CaCu5-type YFe5 by r2SCAN → largest atomic moment 2.78 μB, magnetisation 1.58 T, size of the spin polarisation at Fermi level 65 %, lead of parallel spins over the best other order 163.2 meV per magnetic atom
Na2CoS2 (sodium cobalt sulfide) (space group No. 72) by r2SCAN → largest atomic moment 2.18 μB, magnetisation 0.00 T, lead of parallel spins over the best other order -125 meV per magnetic atom
Na2Ga3N3 (sodium gallium nitride) (space group No. 156) by r2SCAN → largest atomic moment 0.10 μB, magnetisation 0.03 T, size of the spin polarisation at Fermi level 11 %
CaSc4P4 (calcium scandium phosphide) (space group No. 139) by r2SCAN → largest atomic moment 0.05 μB, magnetisation 0.03 T, size of the spin polarisation at Fermi level 53 %
CrSeI (space group No. 51) by r2SCAN → largest atomic moment 2.90 μB, magnetisation 0.00 T, size of the spin polarisation at Fermi level 0.0 %, lead of parallel spins over the best other order -19 meV per magnetic atom
Li2FeO3 (space group Immm) by r2SCAN+U → largest atomic moment 3.35 μB, magnetisation 0.00 T, size of the spin polarisation at Fermi level 0.0 %, lead of parallel spins over the best other order -14 meV per magnetic atom
delafossite silver iron oxide (space group No. 166) by r2SCAN → largest atomic moment 3.88 μB, magnetisation 0.00 T, lead of parallel spins over the best other order -40 meV per magnetic atom
ZrCr2H4 (zirconium chromium hydride) (space group No. 88) by r2SCAN → largest atomic moment 2.52 μB, magnetisation 0.00 T, size of the spin polarisation at Fermi level 0.0 %, lead of parallel spins over the best other order -279 meV per magnetic atom